{"compound": "C₆H₉Cl₃O₃", "space_group": "P2₁", "method": "r2SCAN+rVV10", "electron mass (along b) [m_e]": 2.6, "electron mass (along a) [m_e]": 9.0}